1. marcasite-type FeSe2 (Pnnm), +3% biaxial strain in the (010) plane: r2SCANh calculated energy band gap 1.49 eV; vs experimental value: unstrained FeSe2 (orthorhombic, Pnnm): band gap = 1.0 eV
2. niobium gallium carbide (No. 160): WC calculated energy band gap 0.00 eV